Computed values

With SCAN0, we obtain for orthorhombic AlGa$_{2}$N$_{4}$Y (Pmm2, No. 25) a median of the optical transition energies of 8.917 eV. Calculations on a (101) film of V8Pt (about 11 Å thick ({310} on the underlying cubic axes), with Ta for the outermost V) with DFT (r2SCAN) yield a theoretical energy band gap of 0.00 eV. With DFT (LDA), we obtain for In at the Nb position (In$_{\mathrm{Nb}}$) in ilmenite-type LiNbO$_{3}$ (1-in-8 replacement) a theoretical width of the largest electronic gap close to E$_{F}$ of 3.508 eV and a theoretical HOMO-LUMO gap of 0.140 eV. As measured, undoped LiNbO3 (R3c) has a band gap of 4.0 eV (approximate). With hybrid DFT (HSE06), we obtain for Nb2WRuO8 (Cmmm) (remark: doubtful: it includes the strain energy of another functional's geometry) a formation energy of -2.10 eV per atom.